First-principles data

HgCPN (P2_1/m)
functional: rVV10
remark: doubtful: the cell and its end members may not have kept one structure
energy of mixing from HgCN2 and HgCP2 in the P21/c structure: -213.4 meV/atom